DFT results

Compound  Symmetry  Case  Theory  Remark  Result
cubic LuGa3(111)  Pm-3m  film 4.9 angstroms in thickness  DFT (PBE)  -  density of states within about 0.2 eV of the Fermi level 0.573 states/eV per atom
hexagonal AlCu  P-6m2  -  DFT (PBEsol)  -  density of states within about 0.2 eV of the Fermi level 0.242 states/eV per atom; mean Fermi velocity 8.289 10⁵ m/s
corundum V2O3  -  -  PBE+D2  doubtful  density of states within about 0.2 eV of the Fermi level 0.272 states/eV per atom; spin polarisation near the Fermi level 29.80 %
monoclinic PtNiGeSi(100)  P21  film 4.9 angstroms in thickness  AM05  -  density of states within about 0.2 eV of the Fermi level 0.359 states/eV per atom
tetragonal Ir3Rh  I4/mmm  -  DFT-LDA  -  density of states within about 0.2 eV of the Fermi level 0.990 states/eV per atom; mean Fermi velocity 5.656 10⁵ m/s
SnSb  -  (001) surface slab, ca. 9 Å thick  DFT (PBEsol)  -  density of states within about 0.2 eV of the Fermi level 0.590 states/eV per atom
orthorhombic CoB(100)  Pnma  film 7.6 angstroms in thickness  DFT (PBEsol)  -  density of states within about 0.2 eV of the Fermi level 0.665 states/eV per atom
tetragonal TiTaNbC3(110)  I4mm  film 4.4 angstroms in thickness  DFT (PBE)  -  density of states within about 0.2 eV of the Fermi level 0.394 states/eV per atom
Pb2CGe  R3m  -  DFT (PBE)  -  density of states within about 0.2 eV of the Fermi level 0.269 states/eV per atom; mean Fermi velocity 5.508 10⁵ m/s
tetragonal Co2HfSi2(100)  I4/mmm  film 7.4 angstroms in thickness  DFT (PBE)  -  density of states within about 0.2 eV of the Fermi level 1.003 states/eV per atom
WC-type NbN(11-20)  -  film 10.4 angstroms in thickness  r2SCAN meta-GGA  -  density of states within about 0.2 eV of the Fermi level 0.432 states/eV per atom
CoPd  P-6m2  (11-20) surface, 9.3 Å film  DFT (PBE)  -  density of states within about 0.2 eV of the Fermi level 1.200 states/eV per atom; spin polarisation near the Fermi level -79.51 %; largest spin moment on one atom 2.018 μB
tetragonal TaVC2(110)  P4/mmm  film 10.9 angstroms in thickness  DFT (PBE)  -  density of states within about 0.2 eV of the Fermi level 0.545 states/eV per atom
tetragonal LaCu2Si2(100)  I4/mmm  film 8.2 angstroms in thickness  DFT (PBEsol)  -  density of states within about 0.2 eV of the Fermi level 0.462 states/eV per atom
rhombohedral Zr2CN(11-20)  R-3m  film 8.2 angstroms in thickness  DFT (PBE)  -  density of states within about 0.2 eV of the Fermi level 0.274 states/eV per atom
orthorhombic PtSi(001)  -  film 8.9 angstroms in thickness  rev-vdW-DF2  -  density of states within about 0.2 eV of the Fermi level 0.385 states/eV per atom